| Compound | Case | Functional | Binding energy (positive if they attract) (Si_Hf(+1) + Y_Hf(-1) → Si_Hf–Y_Hf(0)) [eV] | Binding energy (positive if they attract) (Si_Hf(0) + Y_Hf(-1) → Si_Hf–Y_Hf(-1)) [eV] | Binding energy (positive if they attract) (Si_Hf(-2) + Y_Hf(-1) → Si_Hf–Y_Hf(-3)) [eV] |
|---|---|---|---|---|---|
| ferroelectric orthorhombic hafnium dioxide | complex formed by Si on the Hf site and Y on the Hf site | r2SCAN | 0.46 | 0.34 | -0.06 |